DFT results

Crystal, Space group, Case, Theory, Remark, Result
PtTe, #131, "(101) surface, 3.4 Å film", r²SCAN, -, work function φ 5.70 eV
Co5V2Ta, #65, -, GGA-PBEsol, -, lattice parameter a 6.982 angstrom; b-axis length 7.380 angstrom; unit cell dimension c 3.590 angstrom; mass per unit volume 10.37 g/cm3; avg. NN distance rNN 2.421 angstrom; average distance between V and its 12 nearest neighbours 2.548 angstrom
Y2Ge3N4O3, -, "(100) film, about 8 Å thick (on the ordered crystal's own axes)", MS-B86bl, -, calculated VBM–CBM gap 1.02 eV
Nb3TaC2N2, #187, "(11-20) surface, 4.5 Å film", HSE, doubtful: it includes the strain energy of another functional's geometry, surface energy σ 3.12 J/m²
YSI, #59, -, r²SCAN+D3(BJ)-ATM+SOC, doubtful, conduction-band effective mass 0.74 m_e
Fe3Cr5, #65, "(010) surface, 7.9 Å film", r²SCAN+rVV10, "doubtful: the cells may be in different spin or electronic states, so their differences needn't come from the stated change", net magnetic moment μ 0.98 μ_B/atom
Pt9Fe2Cr, #123, "neutral Cr_{Fe}, 48-atom cell", GGA-PBEsol, not the ground state, D(E) averaged from about 0.4 eV below to about 0.4 eV above EF 1.147 states/eV per atom; degree of spin polarisation around EF 1.55 %; net spin magnetisation per cell 44.45 μ_B; highest spin moment of any atom 3.332 μ_B
Ni4PdTi, #216, "neutral V_{Ti}, 24-atom cell, from the pure elements", HSE, doubtful: it includes the strain energy of another functional's geometry, formation enthalpy 5.23 eV